1. Mg4Zn2CoNiF16 (P-1, triclinic): DFT (LDA) (remark: doubtful: it includes the strain energy of another functional's geometry) mixing enthalpy with respect to P-1 Mg2ZnCoF8 and P-1 Mg2ZnNiF8 0.140 meV/atom